First-principles data

[LDA] Al2CuPSe2 (I-4m2): volume = 20.6 A^3/atom
[r²SCAN] Hg4SnS5 (P3m1) (remark: doubtful): ΔH_f = -0.18 eV atom⁻¹
[HSE03] CoTi2 (I4/mmm), -1.2% strain applied along the [110] axis: net magnetic moment μ = 0.19 μB per atom
[r²SCAN] ordered MgS0.5Se0.25Te0.25 (P4/mmm): ΔH_f = -1.36 eV atom⁻¹
[SevenNet-l3i5 (machine-learned potential)] Ni5Pt4 (I4/mmm), +1.6% biaxial strain parallel to (001), zero out-of-plane strain: strain energy = 7.720 meV per atom, average in-plane stress (σ_xx + σ_yy)/2 (tensile > 0) = 5.650 GPa
[BLYP] Pt5CoFe (R3m): density of states within about 0.2 eV of the Fermi energy = 1.003 states/eV per atom, spin polarization near E_F = -23.95 %, maximum local spin moment = 2.914 μB
[SCAN] AuSrS2 (C2/m): calculated E_g^dir = 1.361 eV
[rev-vdW-DF2] Bi6S2Te7 (C2/m): calculated E_g^dir = 0.259 eV
[r2SCAN+D3(BJ)] TeAsI (P21/m), biaxially strained by +1.2% in the (100) plane: calculated E_g^dir = 1.018 eV
[SevenNet-0 (machine-learned potential)] CdLiRbSe2 (I-4m2): ΔH_f = -1.04 eV atom⁻¹
[r²SCAN] MgGeAs2 (I-42d): calculated E_g^dir = 1.218 eV
[optB88-vdW] CrNb4 (I4/m): density of states within about 0.2 eV of the Fermi energy = 1.241 states/eV per atom
[r2SCAN+rVV10] Al5Ni6Si (Cmmm): volume = 11.5 A^3/atom
[HISS] PtSeO4 (Cmcm), in the NiSeO4 lattice: calculated E_g^dir = 2.165 eV
[HSE06] LaAsO4 (I41/amd), biaxially strained by -3% in the (001) plane: a-axis length = 7.181 angstrom, cell length c = 6.707 angstrom, density = 5.336 g/cm³, average nearest-neighbor distance ⟨d_NN⟩ = 1.801 angstrom, minimum first-shell distance around La = 2.374 angstrom, largest La–ligand distance in the first coordination shell = 2.611 angstrom
[LDA (VWN)] Ti2V (Fd-3m): net magnetic moment μ = 0.00 μB per atom
[r²SCAN] Ga6As5Sb (P3m1): volume = 23.7 A^3/atom
[r²SCAN] Pb2SnTiO6 (P4/mmm): ΔH_f = -2.07 eV atom⁻¹
[r2SCAN+rVV10] Ga3ZnPt4Y2 (P-4m2): density of states within about 0.2 eV of the Fermi energy = 0.408 states/eV per atom
[HSE06] Y2Mg (I4/mmm), biaxially strained by +0.75% in the (100) plane: calculated energy band gap = 0.00 eV
[PBEsol] MnBa2SeO6 (P4/mmm), in the Ba2MnTeO6 lattice: net magnetic moment μ = 0.32 μB per atom
[WC] CrPt2In (P4/mmm): net magnetic moment μ = 0.00 μB per atom
[rev-vdW-DF2] GaTlSTe (P3m1): volume = 29.2 A^3/atom
[r²SCAN] BiLaO3 (P-3m1): volume = 15.9 A^3/atom